First-principles data

| compound | symmetry | system | method | electron affinity [eV] |
|---|---|---|---|---|
| In4P3As | R3m | (11-20) surface plane, 4.2 Å thin film | PBEsol | 3.66 |
| Sn3PtS8 | P2/m | 2D slab, layer count 2 | LDA | 4.97 |
| PdZnF6 | R-3 | (11-20) surface plane, 12.5 Å thin film | WC | 7.78 |
| Hg5S2Se2Te | I-4m2 | (100) surface plane, 8.7 Å thin film | r2SCAN | 4.67 |